- association complex formed by MoO2Cl2 and In(CH3)3 in the gas phase before they exchange ligands to yield MoO2(CH3)Cl and In(CH3)2Cl, spin singlet: PW6B95-D3(BJ)//ωB97X-D3(BJ) (remark: not checked against measurements) relative enthalpy ΔH at 298 K (isolated reactants taken as zero) -26.0 kJ mol⁻¹
- reactant complex of the gas-phase abstraction Co(acac)2 + CH3 → Co(CH3C(O)CHC(CH2)O)(acac) + CH4, quintet; acac: acetylacetonate: PBE0-D3(BJ)//ωB97X-D3(BJ) (remark: not checked against measurements) relative enthalpy ΔH at 298 K (isolated reactants taken as zero) -5.6 kJ mol⁻¹
- the reactant complex of the gas-phase protolysis MoOCl3 + (CH3)2NNH2 → MoO(CH3N(CH3)NH)Cl2 + HCl, doublet: ωB97M-V//ωB97X-D3(BJ) (remark: not checked against measurements) relative enthalpy ΔH at 298 K (isolated reactants taken as zero) -139.3 kJ mol⁻¹
- association complex formed by NbH2Cl3 and BH3 in the gas phase before they exchange ligands to yield NbH3Cl2 and BH2Cl, spin singlet: r2SCAN-D4//ωB97X-D3(BJ) (remark: not checked against measurements) relative enthalpy ΔH at 298 K (isolated reactants taken as zero) -180.6 kJ mol⁻¹
- product complex of the gas-phase ligand exchange Ni(CH2CHCH2)Cp + SiH2I2 → NiCpI + SiH2ICH2CHCH2, spin singlet: ωB97M-V//ωB97X-D3(BJ) (remark: not checked against measurements) relative enthalpy ΔH at 298 K (isolated reactants taken as zero) -68.5 kJ mol⁻¹
- the reactant complex of the gas-phase ligand exchange Co(acac)2 + BCl3 → Co(acac)Cl + BCl2OC(CH3)(CHC(CH3)(O)), quartet; acac: acetylacetonate: r2SCAN-D4//ωB97X-D3(BJ) (remark: not checked against measurements) relative enthalpy ΔH at 298 K (isolated reactants taken as zero) -24.8 kJ mol⁻¹
- intermediate minimum on the potential energy surface for the gas-phase ligand exchange WBr5 + AlI3 → WBr4I + AlBrI2, 2S+1 = 2, both reacting bonds (old and new) present: ωB97M-V//ωB97X-D3(BJ) (remark: not checked against measurements; strong spin-orbit coupling is left out) relative enthalpy ΔH at 298 K (isolated reactants taken as zero) -94.7 kJ mol⁻¹
- association complex formed by MoCl5 and In(CH3)3 in the gas phase before they exchange ligands to yield Mo(CH3)Cl4 and In(CH3)2Cl, spin-1/2 state: ωB97M-V//ωB97X-D3(BJ) (remark: not checked against measurements) relative enthalpy ΔH at 298 K (isolated reactants taken as zero) -27.5 kJ mol⁻¹
- product complex of the gas-phase abstraction Rh(Me-amd)(CO)2 + F → Rh(CH3NC(CH3)NCH2)(CO)2 + HF, doublet; Me-amd: N,N'-dimethylacetamidinate: r2SCAN-D4//ωB97X-D3(BJ) (remark: not checked against measurements) relative enthalpy ΔH at 298 K (isolated reactants taken as zero) -266.7 kJ mol⁻¹
- the reactant complex of the gas-phase ligand exchange RuHCl(CO)3 + BH3 → RuH2(CO)3 + BH2Cl, singlet: ωB97M-V//ωB97X-D3(BJ) (remark: not checked against measurements) relative enthalpy ΔH at 298 K (isolated reactants taken as zero) -64.2 kJ mol⁻¹
- PtClF5···BCl2F product complex formed by gas-phase ligand exchange between PtF6 and BCl3, spin multiplicity 3: r2SCAN-D4//ωB97X-D3(BJ) (remark: not checked against measurements; strong spin-orbit coupling is left out) relative enthalpy ΔH at 298 K (isolated reactants taken as zero) -193.0 kJ mol⁻¹
- pre-reaction complex of the gas-phase protolysis GaF3 + CH3SH → Ga(CH3S)F2 + HF, spin singlet: r2SCAN-D4//ωB97X-D3(BJ) (remark: not checked against measurements) relative enthalpy ΔH at 298 K (isolated reactants taken as zero) -116.1 kJ mol⁻¹
- intermediate minimum on the potential energy surface for the gas-phase ligand exchange NiCl2 + In(CH3)3 → Ni(CH3)Cl + In(CH3)2Cl, spin multiplicity 3, containing both old and new bonds: r2SCAN-D4//ωB97X-D3(BJ) (remark: not checked against measurements) relative enthalpy ΔH at 298 K (isolated reactants taken as zero) -120.0 kJ mol⁻¹
- product complex for the gas-phase abstraction reaction Ta(CH3)3Cl2 + CF3 → Ta(CH2)(CH3)2Cl2 + CHF3, spin-1/2 state: ωB97M-V//ωB97X-D3(BJ) (remark: not checked against measurements) relative enthalpy ΔH at 298 K (isolated reactants taken as zero) -49.4 kJ mol⁻¹
- intermediate minimum on the potential energy surface for the gas-phase ligand exchange IrCl3 + SiH(CH3)3 → IrHCl2 + SiCl(CH3)3, triplet, whose only reacting bonds are the old Ir-Cl and the new Ir-H: PW6B95-D3(BJ)//ωB97X-D3(BJ) (remark: not checked against measurements; a run didn't converge; strong spin-orbit coupling is left out) relative enthalpy ΔH at 298 K (isolated reactants taken as zero) -129.6 kJ mol⁻¹
- intermediate minimum on the potential energy surface for the gas-phase ligand exchange TaH2F3 + BH3 → TaH3F2 + BH2F, singlet state, old and new bonds both present: PBE0-D3(BJ)//ωB97X-D3(BJ) (remark: not checked against measurements) relative enthalpy ΔH at 298 K (isolated reactants taken as zero) -90.2 kJ mol⁻¹